crystal & space group & method & remark & result \\
\hline
Ce$_3$Pd$_4$Si$_4$ & Immm, No. 71 & r2SCAN meta-GGA & - & maximum on-site magnetic moment 0.91 μ_B; magnetization 0.00 T; abs(P(E$_F$)) 0.00 %; energy gain of the FM state over the most stable alternative spin configuration -25 meV per magnetic atom \\
L12 Mn$_3$Sb & Pm$\bar{3}$m, No. 221 & r2SCAN meta-GGA & - & maximum on-site magnetic moment 4.01 μ_B; magnetization 0.57 T; abs(P(E$_F$)) 49 %; energy gain of the FM state over the most stable alternative spin configuration -119 meV per magnetic atom \\
NaIr$_2$O$_6$ & P$\bar{3}$1m, No. 162 & r2SCAN meta-GGA & the magnetic order is undecided & maximum on-site magnetic moment 0.19 μ_B; magnetization 0.00 T; abs(P(E$_F$)) 0.00 %; energy gain of the FM state over the most stable alternative spin configuration -3 meV per magnetic atom \\
Ba$_3$MgO & Pm$\bar{3}$m, No. 221 & r2SCAN+rVV10 & - & maximum on-site magnetic moment 0.28 μ_B; magnetization 0.00 T; abs(P(E$_F$)) 0.00 %; energy gain of the FM state over the most stable alternative spin configuration -20 meV per magnetic atom \\
Dy$_2$FeCo$_2$ & Immm, No. 71 & r2SCAN meta-GGA & 4f moments left out & maximum on-site magnetic moment 2.76 μ_B; magnetization 0.00 T; abs(P(E$_F$)) 0.00 %; energy gain of the FM state over the most stable alternative spin configuration -44 meV per magnetic atom \\
Ho$_6$FeBi$_2$ & P$\bar{6}$2m, No. 189 & r2SCAN+rVV10 & 4f moments left out; the magnetic order is undecided & maximum on-site magnetic moment 2.57 μ_B; magnetization 0.02 T; abs(P(E$_F$)) 44 %; energy gain of the FM state over the most stable alternative spin configuration 4 meV per magnetic atom \\
Ag$_8$Hg$_3$Sn$_4$TaSe$_{16}$ & P1, No. 1 & r2SCAN+rVV10 & - & maximum on-site magnetic moment 0.22 μ_B; magnetization 0.00 T; energy gain of the FM state over the most stable alternative spin configuration -7 meV per magnetic atom \\
Hf3Fe8Al & R3m & r2SCAN meta-GGA & - & maximum on-site magnetic moment 2.43 μ_B; magnetization 1.04 T; abs(P(E$_F$)) 13 %; energy gain of the FM state over the most stable alternative spin configuration 35 meV per magnetic atom \\
UCo$_2$Si$_2$ & I4/mmm, No. 139 & r2SCAN meta-GGA & - & maximum on-site magnetic moment 2.07 μ_B; magnetization 0.06 T; abs(P(E$_F$)) 14 % \\
Ni2Pd13 & P-1 & r2SCAN meta-GGA & - & maximum on-site magnetic moment 1.26 μ_B; magnetization 0.36 T; abs(P(E$_F$)) 72 %; energy gain of the FM state over the most stable alternative spin configuration 68 meV per magnetic atom \\
Fe$_{10}$OF$_{19}$ & Amm2, No. 38 & r2SCAN+U & - & maximum on-site magnetic moment 3.95 μ_B; magnetization 0.03 T; energy gain of the FM state over the most stable alternative spin configuration -37 meV per magnetic atom \\
Li$_3$Ti$_2$V$_3$O$_{10}$ & C2/m, No. 12 & r2SCAN+U & - & maximum on-site magnetic moment 1.51 μ_B; magnetization 0.00 T; energy gain of the FM state over the most stable alternative spin configuration -14 meV per magnetic atom \\
Hf$_4$N$_3$ & R3m, No. 160 & DFT-LDA & the magnetic order is undecided & maximum on-site magnetic moment 0.07 μ_B; magnetization 0.07 T; abs(P(E$_F$)) 16 % \\
Ni2PtCu & P4/mmm & r2SCAN meta-GGA & - & maximum on-site magnetic moment 0.76 μ_B; magnetization 0.40 T; abs(P(E$_F$)) 55 %; energy gain of the FM state over the most stable alternative spin configuration 37 meV per magnetic atom \\
LaSi & Cmcm & r2SCAN meta-GGA & - & maximum on-site magnetic moment 0.16 μ_B; magnetization 0.00 T; abs(P(E$_F$)) 0.00 %; energy gain of the FM state over the most stable alternative spin configuration -14 meV per magnetic atom \\
Ti$_7$Bi & I4/mmm, No. 139 & r2SCAN+rVV10 & - & maximum on-site magnetic moment 1.20 μ_B; magnetization 0.00 T; abs(P(E$_F$)) 0.00 %; energy gain of the FM state over the most stable alternative spin configuration -54 meV per magnetic atom \\